compound	space group	functional	result
orthorhombic YMnAlS$_4$	Imma, orthorhombic	hybrid DFT (HSE06)	theoretical energy band gap 1.51 eV
orthorhombic CsSnI$_4$	Cmcm, orthorhombic	r2SCAN+rVV10	electric field gradient V$_{zz}$ at Cs 1.38 ×10²¹ V/m²; quadrupole asymmetry parameter for cesium 0.56; abs(C$_Q$) for Cs 0.114 MHz; highest Cs NQR frequency 0.024 MHz; electric field gradient V$_{zz}$ at Sn 11.5 ×10²¹ V/m²; quadrupole asymmetry parameter for tin 0.07
triclinic C$_{30}$H$_{20}$Co$_2$N$_6$O$_8$	P$\bar{1}$, triclinic	r2SCAN+rVV10 shifted to the HSE06 gap	n$_∞$ 1.82; high-frequency dielectric constant ε$_∞$ 3.32; RI at 589 nm 1.88; birefringence in the long-wavelength limit 0.433; birefringence value (Δn) at λ = 589 nm 0.497; Abbe number 17
hafnium niobium oxide (HfNbO4)	Cmmm	DFT (r2SCAN)	elastic constant C$_{44}$ 78.7 GPa; elastic constant C$_{55}$ 108 GPa; elastic constant C$_{66}$ 38.9 GPa
rhombohedral SrNbO$_3$	R$\bar{3}$c, rhombohedral	DFT (r2SCAN)	number of electrons in occupied 4d states per Nb atom 3.0; barycentre of the filled part of the Nb 4d band referenced to the Fermi energy -5.55 eV; number of electrons in occupied 2p states per O atom 5.0; barycentre of the filled part of the O 2p band referenced to the Fermi energy -6.15 eV
monoclinic ordered Ba$_{0.5}$Ca$_{0.5}$Sb$_2$	Pm, monoclinic	r2SCAN+rVV10	smallest antimony–antimony separation d$_{min}$ 2.90 Å; first-neighbor distance r(Ca–Sb) 3.30 Å; first-neighbor distance r(Ba–Sb) 3.50 Å
monoclinic Zr$_2$GaSb	P2$_1$/m, monoclinic	DFT (r2SCAN)	lightness (L*) 75; color coordinate a* 1; colour coordinate b* 5; C* (CIELAB color) 5
LiNbO3-type PbZnO$_3$	-	DFT (r2SCAN)	pressure coefficient of the band gap dE_g/dP 8.6 meV/GPa; theoretical V(dE_g/dV) -1.26 eV; theoretical direct-gap volume deformation potential a$_V$ -1.26 eV; hydrostatic bulk modulus 146 GPa
MnAs2Se4	C2/m	r2SCAN+rVV10	formation energy relative to the convex hull 19 meV atom⁻¹; atomization energy per atom 3.26 eV atom⁻¹; mass per unit volume 5.21 g/cm³
monoclinic Ag$_2$AuGe	C2/c, monoclinic	DFT (r2SCAN)	Ag 4d partial density of states at the Fermi level per eV per Ag atom 0.051; Au 5d partial density of states at the Fermi level per eV per Au atom 0.091; Ge 4s partial density of states at the Fermi level per eV per Ge atom 0.068; Ge 4p partial density of states at the Fermi level per eV per Ge atom 0.52
monoclinic C$_8$H$_{16}$CuIN$_4$S$_2$	C2/c, monoclinic	r2SCAN+rVV10	average Bader charge of N -1.26 e; average Bader charge of H 0.10 e; average Bader charge of Cu 0.40 e; average Bader charge of C 0.47 e; average Bader charge of S -0.10 e; average Bader charge of I -0.56 e
monoclinic SrAu(SeO$_3$)$_2$	C2/c, monoclinic	DFT (r2SCAN)	elastic constant C$_{44}$ 25.2 GPa; elastic constant C$_{55}$ 16.0 GPa; elastic constant C$_{66}$ 8.8 GPa; elastic constant C$_{15}$ 0.2 GPa; elastic constant C$_{25}$ 8.6 GPa; elastic constant C$_{35}$ 7.9 GPa
MgTiWO6	P-31c	r2SCAN shifted to the HSE06 gap	n$_∞$ 2.22; high-frequency dielectric constant ε$_∞$ 4.93; RI at 589 nm 2.30; birefringence in the long-wavelength limit 0.216; birefringence value (Δn) at λ = 589 nm 0.242; Abbe number 21
tetragonal LiLa$_2$CuO$_2$Te$_2$	P$\bar{4}$m2, tetragonal	DFT (r2SCAN)	cell volume per atom 20.9 Å³ per atom
monoclinic LaGd$_3$Cr$_4$O$_{12}$	Pm, monoclinic	r2SCAN+U	cell volume per atom 11.4 Å³ per atom
tetragonal SrPd$_2$As$_2$	P4/nmm, tetragonal	DFT (r2SCAN)	elastic constant C$_{11}$ 134 GPa; elastic constant C$_{12}$ 64.5 GPa; elastic constant C$_{13}$ 81.9 GPa; elastic constant C$_{33}$ 146 GPa; elastic constant C$_{44}$ 34.0 GPa; elastic constant C$_{66}$ 23.4 GPa